N dangling bond bonded to two Si, close to the interface of Si₃N₄ on polar Al₀.₂₅Ga₀.₇₅N faces, 2.4 Å into the amorphous Si3N4 from interface 2, the N face, (000-1), of Al0.25Ga0.75N against Si3N4, total charge 0, reaction: N-H + H′2 → N-H′ + HH′
functional: r2SCAN
remark: one path at one site in one model; an end point may not be fully relaxed; more than one step, with one saddle converged; not checked against measurements
energy of the transition state relative to the neutral passivated site alone and H2 in the gas: 1.52 eV